Simulation summary

MgZnSe2 (space group P-4m2), (112) surface, ending in MgZnSe2 over MgZnSe2, from the bulk band edges; HSE06 hybrid DFT; VBM depth below vacuum: 6.59 eV
monoclinic lithium calcium gallium nitride LiCaGaN2 (space group No. 14), (010) slab, top layer CaGaN, then LiN, from the bulk band edges; r2SCAN meta-GGA; VBM depth below vacuum: 3.92 eV
orthorhombic tin vanadium oxide SnVO4 (space group No. 65), (100) slab, top layer O, then SnVO2, from the bulk band edges; HSE06 hybrid DFT; VBM depth below vacuum: 8.78 eV
W3MoSe4S4 (space group P-6m2), (0001) surface, ending in S over W, S, Se and W, from the bulk band edges; HSE06 hybrid DFT; VBM depth below vacuum: 5.39 eV
BaSi2-type BaGe2, (001) slab, top layer Ba, then 2 Ge, from the bulk band edges; r2SCAN meta-GGA; VBM depth below vacuum: 2.95 eV
chalcopyrite AgGaSe2, (110) slab, top layer Se, then AgGa, from the bulk band edges; r²SCAN+rVV10; VBM depth below vacuum: 5.66 eV
orthorhombic Bi2SeS2 (space group No. 71), (101) slab, top layer half a layer of Se, then S, from the bulk band edges; r²SCAN+rVV10; VBM depth below vacuum: 5.61 eV
hexagonal zinc sulfide ZnS (space group No. 186), (10-10) slab, top layer Zn5S5, then Zn6S6, from the bulk band edges; r2SCAN meta-GGA; VBM depth below vacuum: 6.54 eV; vs observed: ZnS (phase not stated): ionisation energy 7.5 eV
witherite (BaCO3), (001) slab, top layer Ba, then O, from the bulk band edges; r2SCAN meta-GGA; VBM depth below vacuum: 4.62 eV
MoF3 (space group R-3c), (0001) surface, ending in half a plane of Mo over 3 F, from the bulk band edges; HSE06 hybrid DFT; VBM depth below vacuum: 7.02 eV
Sr2ZnAsN (space group P21/m), (001) surface, ending in Sr over As, from the bulk band edges; r2SCAN meta-GGA; VBM depth below vacuum: 2.31 eV
tetragonal BaMnSbF (space group No. 129), (102) slab, top layer MnF, then Sb, from the bulk band edges; HSE06 hybrid DFT; VBM depth below vacuum: 3.90 eV
monoclinic barium manganese oxide Ba2MnO3 (space group No. 15), (010) slab, top layer 2 Ba, then 2 O, from the bulk band edges; r²SCAN+U; VBM depth below vacuum: 2.14 eV
monoclinic gallium niobium oxide Ga4NbO8 (space group No. 12), (010) slab, top layer Ga4NbO8, then Ga4NbO8, from the bulk band edges; r2SCAN meta-GGA; VBM depth below vacuum: 4.52 eV
C6H3B3F9K3 (space group P-1), (011) surface, ending in F over F, half a plane of K, BF, H and F, from the bulk band edges; r²SCAN+rVV10; VBM depth below vacuum: 6.87 eV
half-Heusler TiNiSn, (111) slab, top layer Ti, then Ni, from the bulk band edges; r2SCAN meta-GGA; VBM depth below vacuum: 3.81 eV
monoclinic Cu2CdGeTe2Se2 (space group No. 5), (11-1) slab, top layer Ge, then CdTeSe, from the bulk band edges; r²SCAN+rVV10; VBM depth below vacuum: 5.11 eV
orthorhombic rubidium silver niobium sulfide Rb2AgNbS4 (space group No. 70), (011) slab, top layer Rb, then S, from the bulk band edges; r²SCAN+rVV10; VBM depth below vacuum: 4.43 eV
tetragonal ordered AgGa0.5Al0.5Te2 (space group No. 82), (001) slab, top layer half a layer of AgGa, then 2 Te, from the bulk band edges; r²SCAN+rVV10; VBM depth below vacuum: 5.18 eV
orthorhombic Sr3V2H2O5 (space group No. 71), (103) slab, top layer H, then O, Sr and VO, from the bulk band edges; r2SCAN meta-GGA; VBM depth below vacuum: 3.17 eV
tetragonal Sr2CaSbN (space group No. 123), (001) slab, top layer half a layer of Sr2N, then CaSb, from the bulk band edges; r²SCAN+rVV10; VBM depth below vacuum: 1.95 eV
Zn2SiO4-I, (11-20) slab, top layer half a layer of O, then 2 O and Zn2Si, from the bulk band edges; HSE06 hybrid DFT; VBM depth below vacuum: 8.84 eV
monoclinic strontium phosphide SrP2 (space group No. 14), (001) slab, top layer half a layer of Sr, then P, from the bulk band edges; HSE06 hybrid DFT; VBM depth below vacuum: 3.92 eV
hexagonal BaGa(BO3)F2 (space group No. 176), (0001) slab, top layer F, then Ba, from the bulk band edges; HSE06 hybrid DFT; VBM depth below vacuum: 7.28 eV
monoclinic Ba3Al10GeO20 (space group No. 12), (100) slab, top layer 2 O, then Ba, from the bulk band edges; r2SCAN meta-GGA; VBM depth below vacuum: 5.80 eV
LaYSe3 (space group Pnma), (100) surface, ending in Se over Se and La, from the bulk band edges; r²SCAN+rVV10; VBM depth below vacuum: 6.07 eV
anti-K2NiF4-type Ca4Bi2O, (110) slab, top layer half a layer of Ca, then Ca2Bi2O, from the bulk band edges; HSE06 hybrid DFT; VBM depth below vacuum: 2.70 eV
BiPO4 (space group P21/m), (010) surface, ending in O over BiPO2, from the bulk band edges; HSE06 hybrid DFT; VBM depth below vacuum: 8.36 eV
trigonal strontium zinc niobium oxide Sr3ZnNb2O9 (space group No. 164), (01-11) slab, top layer SrO (out of Sr3O3), then ZnNb2O6, from the bulk band edges; r2SCAN meta-GGA; VBM depth below vacuum: 4.71 eV
monoclinic Sr2Ag(AsO4)2 (space group No. 12), (310) slab, top layer 2 O, then O, from the bulk band edges; HSE06 hybrid DFT; VBM depth below vacuum: 7.28 eV
monoclinic YP5O14 (space group No. 15), (11-1) slab, top layer O, then half a layer of O, 2 O and PO, from the bulk band edges; HSE06 hybrid DFT; VBM depth below vacuum: 10.42 eV
GeSi3 (space group P-4m2), (100) surface, ending in half a plane of Si over GeSi, from the bulk band edges; r2SCAN meta-GGA; VBM depth below vacuum: 5.24 eV